Computed values

formula & space group & case & functional & result \\
\hline
La2O2(SeO4) & C2/c, #15 & at 300 K & r2SCAN & median heat-carrier MFP 17 nm; median group velocity v_g of the heat carriers 2.4 km/s; median τ of heat-carrying phonons 6.4 ps \\
Ba3Ta2S8 & P2/m & - & HSE06 & high-frequency dielectric constant ε_∞ 6.54; refractive index (RI) 2.56; birefringence 0.086; below-bandgap Fresnel reflectance 0.192; electronic dipole polarizability 50.5 Å³ per formula unit \\